First-principles data

reduced-density amorphous InGaZnO4 (ρ = 5.24 g cm⁻³), O atom (bonded to 1 In, 1 Ga and 1 Zn; 3.18 Å from the defect) at interstitial H (charge -1; as a hydroxyl; nearest metals Zn at 2.4 Å, In at 2.6 Å, In at 3.0 Å, Ga at 3.2 Å and Ga at 3.2 Å)
functional: HSE06 on r2SCAN geometries
remark: such values missed their lab check; a learned potential made the glass; metals trap two of the electrons, and in HSE06 such forms are almost never as stable as charge +1; includes a lasting rearrangement of the glass
¹⁷O QCC (C_Q): 5.40 MHz